{"compound": "strontium yttrium copper sulfide (SrYCuS3)", "space_group": "Cmcm", "method": "LDA", "minimum optical phonon frequency ω_min at the Γ point (imaginary modes negative) [cm⁻¹]": 61.13}
{"compound": "barium silver cadmium arsenide (Ba3Ag2Cd2As4)", "space_group": "P-3m1", "system": "same cell size and shape as Ba3Au2Cd2As4", "method": "r2SCAN", "minimum optical phonon frequency ω_min at the Γ point (imaginary modes negative) [cm⁻¹]": 35.29}
{"compound": "Br5ClCs2Li4", "space_group": "I-42m", "system": "at 1 GPa", "method": "PET-OMat-S+D3(BJ) (machine-learned potential)", "minimum optical phonon frequency ω_min at the Γ point (imaginary modes negative) [cm⁻¹]": 55.04}
{"compound": "tantalum phosphide (TaP)", "space_group": "I41md", "system": "-1.2% axial strain in the [001] direction", "method": "r2SCAN", "minimum optical phonon frequency ω_min at the Γ point (imaginary modes negative) [cm⁻¹]": 143.4}
{"compound": "intermetallic CrPb4", "space_group": "Im-3m", "method": "r2SCAN", "remark": "not the ground state", "minimum optical phonon frequency ω_min at the Γ point (imaginary modes negative) [cm⁻¹]": -28.28}
{"compound": "BiNbO4", "space_group": "C2/c", "system": "+1% biaxial strain in the (001) plane", "method": "MACE-MPA-0 (machine-learned potential)", "minimum optical phonon frequency ω_min at the Γ point (imaginary modes negative) [cm⁻¹]": 62.79}
{"compound": "Mg2S3TeZn2", "space_group": "P3m1", "method": "MACE-MPA-0 (machine-learned potential)", "minimum optical phonon frequency ω_min at the Γ point (imaginary modes negative) [cm⁻¹]": 30.09}
{"compound": "titanium nickel germanide (TiNiGe)", "space_group": "Pnma", "system": "-2% axial strain in the [010] direction", "method": "MACE-MPA-0 (machine-learned potential)", "minimum optical phonon frequency ω_min at the Γ point (imaginary modes negative) [cm⁻¹]": 88.02}
{"compound": "MgZrTiO5", "space_group": "Cmc21", "system": "at 8 GPa", "method": "r2SCAN", "minimum optical phonon frequency ω_min at the Γ point (imaginary modes negative) [cm⁻¹]": 104.1, "⟨ε∞⟩": 4.165, "n∞ (orientational average)": 2.041}
{"compound": "indium aluminum telluride (InAlTe3)", "space_group": "P21/m", "system": "[010]–[001] shear strain: +2.4%", "method": "MACE-MPA-0+D3(BJ) (machine-learned potential)", "minimum optical phonon frequency ω_min at the Γ point (imaginary modes negative) [cm⁻¹]": 27.27}
{"compound": "intermetallic V4CrMn", "space_group": "P4/mmm", "method": "HSEsol", "minimum optical phonon frequency ω_min at the Γ point (imaginary modes negative) [cm⁻¹]": 65.59}
{"compound": "intermetallic BaCaAu2", "space_group": "P4/mmm", "method": "PET-OMat-S (machine-learned potential)", "minimum optical phonon frequency ω_min at the Γ point (imaginary modes negative) [cm⁻¹]": 49.11}